{"formula": "YRhSn", "sg": "P-62m", "xc": "r2SCAN, with independent particles", "film's extinction coefficient k at 193 nm": 2.10, "film's refractive index n at 193 nm": 1.38}
{"formula": "In5As3Se3", "sg": "Pmm2", "xc": "r2SCAN+rVV10", "shear modulus [GPa]": 17, "Young's modulus [GPa]": 45}
{"formula": "LiCuO", "sg": "I4/mmm", "xc": "AMSET without the carriers' screening of phonons (r2SCAN's bands fitted to HSE06's, with spin-orbit coupling)", "share of polar phonons in the pure crystal's scattering of holes at 300 K [%]": 99, "ratio of the best axis's peak power factor with holes at 300 K by AMSET to the worst axis's at that doping": 1.3, "peak power factor with holes at 300 K by AMSET along the best axis [μW/(cm K²)]": 3.8, "conductivity with 10¹⁹ holes per cm³ at 300 K by AMSET [S/cm]": 16, "mobility with 10¹⁹ holes per cm³ at 300 K by AMSET [cm²/(V s)]": 10}
{"formula": "Tm3Pt", "sg": "Pnma", "xc": "r2SCAN", "remark": "4f moments left out; the magnetic order is undecided", "magnetic moment [μB/atom]": 0.10}
{"formula": "LaFe2Al8", "sg": "Pbam", "xc": "r2SCAN+DMFT at 600 K with a fixed double counting", "daylight transmittance of a metal's 10 nm film by DMFT [%]": 19, "paramagnet's gap in DMFT's optics [eV]": 0.0, "weight of the conductivity under 0.5 eV by DMFT, as a share of the bands' [%]": 97, "absorption coefficient at 5000 nm by DMFT [per μm]": 20.0, "reflectance at 5000 nm by DMFT [%]": 77, "solar absorptance of a flat surface by DMFT [%]": 43.8}
{"formula": "Mg2HgZn2Se5", "sg": "C2", "case": "(221) facet", "xc": "r2SCAN", "surface energy [J/m2]": 0.42}
{"formula": "Cd2Sn2As3P", "sg": "C2", "xc": "HSE06", "free path beyond which half of the heat is carried at 300 K by the Boltzmann equation in HSE06 [nm]": 298.3, "share of the heat-carrying phonons' scattering that is by four-phonon collisions at 300 K by the Boltzmann equation in HSE06 [%]": 15.8}
{"formula": "K2BaCdP2", "sg": "Pmc21", "xc": "BSE on r2SCAN", "linear dichroism of the P K edge [Mb]": 0.25, "depth of the P K edge's first peak under the conduction band by the Bethe-Salpeter equation [eV]": -1.1}